| Compound | System | Theory | Remark | Result |
|---|---|---|---|---|
| substitutional P (on Si) at the (101) twin interface in Strukturbericht C54 TiSi2 | solute loading 1.24 atoms nm⁻², a the shortest axis, c the longest | RPBE | not checked against measurements; the solute's site lies off the boundary plane | segregation energy from the same sort of site in bulk TiSi2 (negative if bound) at the most stable site 0.08 eV |
| thermal ALD of NiAl on Al/Ni-terminated NiAl(110) from Ni(tmeda)Cl2, then AlH(CH3)2 | doses: 10 Pa for 2 s then 100 Pa for 10 s, with 5 s purges, tmeda: tetramethylethylenediamine | a mean-field microkinetic model on rev-vdW-DF2 (worse than guessing on published processes) | this model missed its lab check; the model has no sink for the precursor's carbon, so any that stays limits growth; saturation is unsure, as dense layers rebuild the surface; the cycles deposit an excess of the co-reactant's metal, with solid AlN favoured; the co-reactant alone keeps depositing its own metal | net Ni gain per ALD cycle at a substrate temperature of 300 °C 0.0079 atoms/nm² |